DFT results

According to PET-OMat-S (machine-learned potential), PuB12 [Fm-3m] has a lowest optical phonon at the zone centre (negative if imaginary) of 233.3 cm⁻¹. According to PET-OMat-S (machine-learned potential), HfLi4Zn [F-43m] has a lowest optical phonon at the zone centre (negative if imaginary) of 80.51 cm⁻¹. According to SevenNet-l3i5 (machine-learned potential), Mo2CoAg [Pmm2] has a lowest optical phonon at the zone centre (negative if imaginary) of 14.61 cm⁻¹. At the SevenNet-l3i5 (machine-learned potential) level, RuMn2Al3 [P4/mmm] shows a lowest optical phonon at the zone centre (negative if imaginary) of 117.4 cm⁻¹. At the PET-OMat-S (machine-learned potential) level, Fe3Zn2Sn [P-3m1] shows a lowest optical phonon at the zone centre (negative if imaginary) of 58.79 cm⁻¹. At the PET-OMat-S (machine-learned potential) level, Ga₂Al₅As₇ [R3m] shows a lowest optical phonon at the zone centre (negative if imaginary) of 37.15 cm⁻¹. According to DFT (PBEsol), NiCuIn₂ [P-6m2] has a lowest optical phonon at the zone centre (negative if imaginary) of 77.97 cm⁻¹. At the MACE-MPA-0 (machine-learned potential) level, Co2Se3 [P21/m] shows a lowest optical phonon at the zone centre (negative if imaginary) of 78.76 cm⁻¹. At the DFT (PBEsol) level, NbCu₂ [Immm] shows a lowest optical phonon at the zone centre (negative if imaginary) of 126.3 cm⁻¹. According to PET-OMat-S (machine-learned potential), Ta₂FeSi₂ [P4/mbm] has a lowest optical phonon at the zone centre (negative if imaginary) of 83.95 cm⁻¹. According to CHGNet 0.3.0+D3(BJ) (machine-learned potential), Cd₂SeTe [P-4m2] (+1% uniaxial deformation along [100]) has a lowest optical phonon at the zone centre (negative if imaginary) of 18.67 cm⁻¹. According to DFT (PBEsol), TiGe [Cmmm] has a lowest optical phonon at the zone centre (negative if imaginary) of 82.81 cm⁻¹. At the MACE-MPA-0 (machine-learned potential) level, Re₃ZrS₄Te₄ [R3m] shows a lowest optical phonon at the zone centre (negative if imaginary) of 70.06 cm⁻¹. At the PET-OMat-S (machine-learned potential) level, V₂Si [I4/mmm] shows a lowest optical phonon at the zone centre (negative if imaginary) of 261.0 cm⁻¹. According to MACE-MPA-0 (machine-learned potential), Ca₂Sc₃S₆ [C2/m] has a lowest optical phonon at the zone centre (negative if imaginary) of 133.1 cm⁻¹. According to PET-OMat-S (machine-learned potential), Ir6Cu3AlIn2 [C2/m] has a lowest optical phonon at the zone centre (negative if imaginary) of 44.54 cm⁻¹. At the GFN1-xTB (tight binding) level, Ti₃C₂N [Immm] shows a lowest optical phonon at the zone centre (negative if imaginary) of 210.7 cm⁻¹. According to DFT (PBEsol), InAl₃N₄ [Pm] (+3% biaxial strain parallel to (001)) has a lowest optical phonon at the zone centre (negative if imaginary) of 138.2 cm⁻¹, a mean electronic relative permittivity of 5.429 and a long-wavelength refractive index (mean over directions) of 2.330. At the DFT (PBEsol) level, Fe₆Si [R-3m] shows a lowest optical phonon at the zone centre (negative if imaginary) of 183.1 cm⁻¹. At the MACE-MPA-0+D3(BJ) (machine-learned potential) level, SrTiP₂O₈ [P-3m1] shows a lowest optical phonon at the zone centre (negative if imaginary) of -86.12 cm⁻¹. According to MACE-MPA-0 (machine-learned potential), SrTaSb₂ [R-3m] has a lowest optical phonon at the zone centre (negative if imaginary) of 83.25 cm⁻¹. At the MACE-MPA-0+D3(BJ) (machine-learned potential) level, Zn₂Ga₃AlO₈ [R-3m] shows a lowest optical phonon at the zone centre (negative if imaginary) of 120.5 cm⁻¹. According to PET-OMat-S (machine-learned potential), CrWRh₁₀ [Cm] has a lowest optical phonon at the zone centre (negative if imaginary) of 86.54 cm⁻¹. At the DFT (PBEsol) level, Sc4SbS2 [Cmcm] shows a lowest optical phonon at the zone centre (negative if imaginary) of 42.20 cm⁻¹. At the PET-MAD-S 1.6 (machine-learned potential) level, Nb2Rh3 [Immm] shows a lowest optical phonon at the zone centre (negative if imaginary) of 84.14 cm⁻¹. At the PET-OMat-S (machine-learned potential) level, RuIrCo [Pmm2] shows a lowest optical phonon at the zone centre (negative if imaginary) of 83.88 cm⁻¹. According to SevenNet-l3i5 (machine-learned potential), KScRu₂O₆ [P4/mmm] has a lowest optical phonon at the zone centre (negative if imaginary) of -258.2 cm⁻¹. According to PET-OMAD-S (machine-learned potential), ZrNb₂MoGe₄ [R-3m] has a lowest optical phonon at the zone centre (negative if imaginary) of 83.03 cm⁻¹. At the MACE-MPA-0 (machine-learned potential) level, Sc8VCu2 [C2/m] shows a lowest optical phonon at the zone centre (negative if imaginary) of 63.54 cm⁻¹. According to PET-OMAD-S (machine-learned potential), Pd₅SnPb [P4/mmm] has a lowest optical phonon at the zone centre (negative if imaginary) of 80.51 cm⁻¹. According to r2SCAN meta-GGA, RhPt₃ [Pm-3m] has a lowest optical phonon at the zone centre (negative if imaginary) of 127.8 cm⁻¹. At the PET-OMAD-S (machine-learned potential) level, K₂CdSnBr₆ [R3] shows a lowest optical phonon at the zone centre (negative if imaginary) of 37.84 cm⁻¹.